{"compound": "dried a-SiO2 with strained, exposed Si sites and 1.4 free OH/nm²", "system": "reaction GeCl4 → GeCl3* + Cl* (opening one of the surface's Si-O bonds), 1.45 nm² surface unit cell, gas-phase pressure of 10 Pa", "method": "transition-state theory on optB88-vdW//r2SCAN+rVV10", "remark": "r2SCAN+rVV10 missed its lab check on sticking probabilities; one patch of a glass that a learned potential made; the slab has a lower form; with estimated vibrations", "common logarithm of the forward reaction rate coefficient (per second, from the adsorbed state) at 250 °C": 6.1}
{"compound": "amorphous Al2O3 with 7.2 OH per nm²", "system": "reaction O-H* + Si3H8 → O-SiH2(SiH3)* + SiH4, 1.11 nm² cell, gas at 10 Pa", "method": "transition-state theory on optB88-vdW//r2SCAN+rVV10", "remark": "r2SCAN+rVV10 missed its lab check on sticking probabilities; a higher saddle may lie on the way; includes a surface proton's move; one patch of a glass that a learned potential made; other bonds change too; the slab has a lower form; with estimated vibrations", "common logarithm of the forward reaction rate coefficient (per second, from the adsorbed state) at 250 °C": 1.0}
{"compound": "amorphous Si3N4 with 4.3 NH2 and 4.3 NH per nm²", "system": "reaction [C5HF6O2]* + Ru(EtCp)2 → EtCp* + [C5HF6O2]Ru(EtCp) (Ru(EtCp)2 = bis(ethylcyclopentadienyl)ruthenium) at a full inhibitor layer of hexafluoroacetylacetone (enol) (bound by Hhfac + NH2* → C5HO2F6* + NH3; 1.7 per nm²), 1.16 nm² cell, gas at 10 Pa", "method": "transition-state theory on optB88-vdW//r2SCAN+rVV10", "remark": "not checked against measurements; from a constrained structure, not a true saddle; its edge-sharing tetrahedra may be unusually reactive; one patch of a glass that a learned potential made; the slab has a lower form; with estimated vibrations", "common logarithm of the forward reaction rate coefficient (per second, from the adsorbed state) at 250 °C": -34.5}
{"compound": "bare Ru(0001) slab", "system": "reaction Ru(dmbd)(CO)3 → C9H9O3Ru* + H* (by C-H scission; Ru(dmbd)(CO)3 = tricarbonyl(2,3-dimethylbutadiene)ruthenium) at a full inhibitor layer of butylphosphonic acid (bound by BuPO3H2 → PC4H10O3* + ½ H2; 5.7 per nm²), 1.57 nm² surface unit cell, gas-phase pressure of 10 Pa", "method": "transition-state theory on optB88-vdW//r2SCAN+rVV10", "remark": "not checked against measurements; a structure isn't fully relaxed; a surface atom is drawn up, over an unknown barrier; from a constrained structure, not a true saddle; the reference layer relaxed to a lower form; with estimated vibrations", "common logarithm of the forward reaction rate coefficient (per second, from the adsorbed state) at 250 °C": -63.5}
{"compound": "a-HfO2 (6.7 OH/nm²)", "system": "reaction O-[C4H12NSi]* + Hf(NEtMe)4 → O-Hf(NEtMe)3* + [C4H12NSi]NEtMe (Hf(NEtMe)4 = tetrakis(ethylmethylamido)hafnium) at a full inhibitor layer of bis(dimethylamino)dimethylsilane (bound by SiMe2(NMe2)2 + H* → SiC4H12N* + C2H7N; 1.7 per nm²), 1.19 nm² surface unit cell, gas-phase pressure of 10 Pa", "method": "transition-state theory on rev-vdW-DF2//r2SCAN+rVV10", "remark": "not checked against measurements; a higher saddle may lie on the way; from a constrained structure, not a true saddle; one patch of a glass that a learned potential made; other bonds change too; the true top may be higher; with estimated vibrations", "common logarithm of the forward reaction rate coefficient (per second, from the adsorbed state) at 250 °C": -7.2}
{"compound": "bare W(110) slab", "system": "reaction Ta(NtBu)(NMe2)3 → Ta(NtBu)(NMe2)2* + NMe2* (Ta(NtBu)(NMe2)3 = (tert-butylimido)tris(dimethylamido)tantalum) at a full inhibitor layer of aniline (bound by aniline → C6H6N* + ½ H2; 2.0 per nm²), 1.48 nm² surface unit cell, gas-phase pressure of 10 Pa", "method": "transition-state theory on rev-vdW-DF2//r2SCAN+rVV10", "remark": "not checked against measurements; with estimated vibrations", "common logarithm of the forward reaction rate coefficient (per second, from the adsorbed state) at 250 °C": 3.4}